Simulation summary

W2S3Se (space group Pmm2), +1% uniaxial strain along [001] by PET-OMAD-S+D3(BJ) (machine-learned potential) → E(ε) − E(0) 1.112 meV per atom, stress along the uniaxial loading direction (positive for tension) 2.154 GPa
VAl5 (space group R-3c), +2% equibiaxial strain in (0001), other strain components zero by PET-MAD-S 1.6 (machine-learned potential) → E(ε) − E(0) 7.926 meV per atom, average in-plane stress (tensile positive) 4.051 GPa
ZnSnO3 (space group C2/m), +3.6% uniaxial strain along [010], other dimensions held by PBEsol → E(ε) − E(0) 13.39 meV per atom, stress along the uniaxial loading direction (positive for tension) 9.467 GPa
delta3-MoN, +2% equibiaxial strain in (0001), other strain components zero by PET-OMAD-S (machine-learned potential) → E(ε) − E(0) 16.38 meV per atom, average in-plane stress (tensile positive) 12.77 GPa
CoAl3 (space group P4/mmm), +2.4% (001) biaxial strain by r2SCAN (remark: doubtful) → E(ε) − E(0) 10.95 meV per atom
spinel MgRh2O4 (space group Fd-3m), +1% (111) biaxial strain by MACE-MPA-0 (machine-learned potential) → E(ε) − E(0) 1.481 meV per atom, average in-plane stress (tensile positive) 2.057 GPa
2H-Ag, -1.2% (0001) biaxial strain by PET-OMAD-S (machine-learned potential) → E(ε) − E(0) 3.714 meV per atom, average in-plane stress (tensile positive) -3.039 GPa
GeY2S4 (space group I-4m2), +1.5% axial strain in the [001] direction by PBE → E(ε) − E(0) 1.748 meV per atom, stress along the uniaxial loading direction (positive for tension) 1.605 GPa